Computed values

interfacial Al at coincident Cu(111)/3C-SiC(-1-1-1) (C-terminated), ground-state solute site, one solute per 0.72 nm² of interface, lattice-matched at 13:9 surface cells with a 13.9° twist, SiC strained by -1.4% and -1.4%; r²SCAN (remark: an idealized interface, with no sites tried inside the SiC); shortest Al–C interatomic distance involving the solute 2.17 Å; shortest Al–Cu interatomic distance involving the solute 2.45 Å; shortest Al–Si interatomic distance involving the solute 2.68 Å; net atomic charge of the Al solute (Bader) 2.04 e; aluminum solute atomic volume from Voronoi analysis 11.3 Å^3